First-principles data

HISS gives Mo5S7SeTe2 (Cm) a calculated E_g of 1.39 eV.

HSE gives a Na atom occupying a Ca lattice site (NaCa) in CaAl2O4 (calcium aluminum oxide) (P21/m) (substitution level 1/4) (remark: doubtful: it includes the strain energy of another functional's geometry) a substitution energy E_sub of 5.73 eV.

GGA-PBEsol predicts that intermetallic Au5Cu4Ga2(100) (C2/m) (film thickness 4.3 Å) (remark: doubtful) has a DOS within ~0.2 eV of E_F of 0.300 states/eV per atom.

r²SCAN predicts that Cd8Mg2SSeTe8 (P1) has a ΔH_f of -0.71 eV per atom.

B1WC predicts that a neutral Rb vacancy (VRb) (site 1 of 3) in intermetallic CsRb3Cd2Sn2 (Pm) (32-atom simulation cell) (remark: doubtful) has a net spin magnetization integrated over the cell of 1 Bohr magnetons.

r²SCAN+D3(BJ) predicts that the (10-10) surface of Ca3Mg4 (P63/m) (8.1 Å film) has a surface energy σ of 0.72 J/m2.

GGA-PBEsol gives SSe4Sr5(100) (I4/mmm) (film thickness 6.5 Å) an electron affinity of 2.62 eV.

HSE03 predicts that CrP2 (chromium phosphide) (C2/m) has a calculated E_g of 0.00 eV.

GGA-PBEsol gives the (11-20) surface of Mg2Cd3STe4 (R3m) (8.9 Å film) a calculated E_g^dir of 1.815 eV.

HISS gives TiPd4Ni3Ge4 (titanium palladium nickel germanide) (P-42m) a calculated E_g of 0.00 eV.

r²SCAN predicts that BH4Na(001) (P42/nmc) (film thickness 11.6 Å) has an electron affinity of 0.50 eV.

GGA-PBEsol gives a neutral Co vacancy (VCo) in intermetallic MnCoZn2 (P4mm) (32-atom cell, chemical potentials of the pure elements) (remark: doubtful: it relaxed to a cell whose proportions differ from the given one's by over 8%) a formation energy of 1.92 eV.